In2AlPS3 (No. 8)
functional: r²SCAN+rVV10
shear modulus: 20 GPa
Young's modulus: 51 GPa